First-principles data

Crystal; Space group; System; Functional; Remark; Heat of formation [eV per atom]
zinc aluminum hafnium nitride ZnAl2HfN4; I-42m; -; RPA@r2SCAN; doubtful: it includes the strain energy of another functional's geometry; -1.23
intermetallic Mg2RuIn; P63/mmc; -; GGA-PBEsol; -; -0.04
BiAsS; Pnma; -; HSE06; doubtful: it includes the strain energy of another functional's geometry; -0.13
intermetallic RuCo6Ag3; P3m1; -; r²SCAN; doubtful: it includes the strain energy of another functional's geometry; 0.27
vanadium tin titanium sulfide VSnTiS6; Cm; -; r2SCAN+D3(BJ); -; -1.02
intermetallic Rh2NiAg3; C2/m; -; GGA-PBEsol; -; 0.27
Ga3AlBAs5; R3m; -; GGA-PBEsol; -; -0.15
CuGeF6; P-1; -; WC; doubtful: it includes the strain energy of another functional's geometry; -2.03
tantalum oxytribromide (TaOBr3); Aem2; -; MS1; doubtful: it includes the strain energy of another functional's geometry; -1.52
Mn4Pt4Ni; I4/mmm; -; r²SCAN; "not the ground state; doubtful: it includes the strain energy of another functional's geometry"; -0.40
titanium molybdenum selenide TiMoSe4; Cmm2; -; rev-vdW-DF2; -; -0.79
Hf2Ti4PdSb; Pm; -; PET-OMat-S (machine-learned potential); -; -0.32
CrNb3C2N2; P3m1; -; GGA-PBEsol; -; -0.72
Al2Ga2Te5Se; P1; -; AM05; doubtful: it includes the strain energy of another functional's geometry; -0.39
NbTeSe; P-3m1; -; r2SCAN+D3(BJ); -; -0.71
manganese aluminum germanide (MnAlGe); I4mm; -; GGA-PBEsol; -; -0.25
Ag2SbGaTe4; Aem2; -; HSE06; doubtful: it includes the strain energy of another functional's geometry; -0.16
manganese gallium silicide MnGaSi; Pnma; -; HSE06; -; 0.32
ZrWCoSi2; I-4m2; -; MACE-MPA-0 (machine-learned potential); -; -0.38
Hg3Cd2S3Se2; Imm2; -; LDA; doubtful: it includes the strain energy of another functional's geometry; -0.43
intermetallic Cr2FePtNi2; P4mm; -; MS1; doubtful: it includes the strain energy of another functional's geometry; 0.04
TiTa2SiC4; P3m1; P3m1 order with 20% unlike pairs; MACE-MPA-0 (machine-learned potential); -; -0.08
Co5Al4Ge; P4/mmm; spins ferromagnetic; r²SCAN; doubtful: it includes the strain energy of another functional's geometry; -0.45
intermetallic URuSn5; P4/mmm; -; r²SCAN; -; -0.16
Cd2PbS3; P-3m1; -; MACE-MPA-0 (machine-learned potential); -; -0.51
As8S9; R-3m; -; r2SCAN+D3(BJ); -; -0.11
Zn2Cd2STe3; R3m; -; LDA; doubtful: it includes the strain energy of another functional's geometry; -0.36
intermetallic PtAuNiGa; P4/nmm; -; r²SCAN; doubtful: it includes the strain energy of another functional's geometry; -0.25
mercury zinc sulfide Hg3Zn2S5; I-4m2; -; MS-PBEl; -; -0.33
Sn2GeZnSe4; Pm; -; GAM; doubtful: it includes the strain energy of another functional's geometry; -0.25
barium copper gold arsenide Ba4CuAuAs2; P4/mmm; -; r²SCAN; -; -0.93
AgIrPt4Al8; P2/m; -; optPBE-vdW; -; -0.83